[HSE06 on r2SCAN geometries] reduced-density amorphous InGaZnO4 (ρ = 5.24 g cm⁻³), O atom (neighbours Zn at 1.93 Å (which has 4 O), Zn at 2.09 Å (4 O), In at 2.14 Å (5 O), In at 2.17 Å (5 O); 2.39 Å from the defect) at interstitial H (charge 0; as H on metal; nearest metals Zn at 1.7 Å, Zn at 2.3 Å, Zn at 2.9 Å, Ga at 3.1 Å and In at 3.4 Å) (remark: a learned potential made the glass; this form is never the stable one in HSE06): one-third of the trace of the ¹⁷O hyperfine tensor = -40.2 MHz, ¹⁷O hyperfine coupling Axx (smallest-magnitude principal value) = -23.7 MHz, ¹⁷O hyperfine coupling Ayy (intermediate-magnitude principal value) = -23.9 MHz, oxygen-17 principal hyperfine parameter A of largest magnitude = -73.0 MHz
[PBEsol] wurtzite AlN with Ca on 2.08% of the cation sites and O on 2.08% of the anion sites, stress-free, one quasi-random Al47CaN47O cell, single domain (remark: not checked against measurements): elastic stiffness constant C11 = 365 GPa, elastic stiffness constant C12 = 136 GPa, elastic stiffness constant C13 = 108 GPa, elastic stiffness constant C33 = 336 GPa, elastic stiffness constant C44 = 107 GPa
[PBEsol] MnP-type NiSi with P substituted on Si sites at the (011) twin boundary, 0.66 nm² per solute atom (remark: not checked against measurements): Rice-Wang change in cleavage work per impurity atom (negative when embrittling), impurity at its minimum-energy site on either cleaved surface = -0.65 eV
[r2SCAN+rVV10 on rescaled rev-vdW-DF2 geometries] I in place of one Ir atom 2.2 Å below the Ir(111) surface (remark: the same calculation in rev-vdW-DF2 missed its lab check on pure metals): reaction energy for substituting I for Ir, consuming HI(g) and yielding ½ H2(g) and Ir(s) = 4.27 eV, segregation energy ΔE_seg referenced to a like site 4.4 Å beneath the surface (negative values favour this site) = -0.51 eV
[RPBE-D3//r2SCAN+rVV10] SiH3(NEt2) adsorbed on fluorinated α-Al2O3(0001), with 15.3 bridging F per nm², associative (non-dissociative) adsorption at 0.73 nm⁻² (remark: not checked against measurements): electronic adsorption energy ΔE_ads, exothermic negative = -0.41 eV
[PBEsol ΔSCF on r2SCAN+rVV10 geometries] Si(100)-(2×1), with one H on each dimer atom, O atom (in C5H13O2Si; bonded to C and Si; one of 2 alike) of the adsorbed product of the step Si-H* + Si(nPr)(OMe)3 → Si-Si(nPr)(OMe)2* + MeOH, coverage 0.85 per nm² (remark: its lab check passed, but had no case like this; the product may have lower forms): O 1s core ionization energy (relative to the vacuum level of the surface with no adsorbate, calibrated using one experimental peak) = 536.75 eV
[ωB97M-V/SMD//B3LYP-D4] aqueous cleavage of the Si-N bond of Si(OPO(OH)2)(OH)2-NHSiH3 (a cluster model of nitride in phosphoric acid) by OH⁻, 3 additional explicit H₂O, etchant at 1 mol L⁻¹, associative reaction path (remark: this method missed its lab check; the change with temperature is unreliable; ωB97M-V's Si-N barriers are far below those from measured etch rates): Gibbs energy of activation at 80 °C taken as the largest increase from the reactants or any preceding minimum = 58.2 kJ/mol, log10 of the Eyring rate constant per bond (s⁻¹) at 80 °C and 1 M etchant = 4.3
[HSE06 (partly with r2SCAN force constants) + Boltzmann transport (3- and 4-phonon and isotope scattering)] β-Ga2O3 in C2/m, spherical average (remark: not checked against measurements): kL (T = 200 K) = 27.5 W/(m·K), kL (T = 300 K) = 16.2 W/(m·K), kL (T = 400 K) = 11.6 W/(m·K), kL (T = 600 K) = 7.51 W/(m·K) [experiment: thermal conductivity 21 W/(m K) (β)]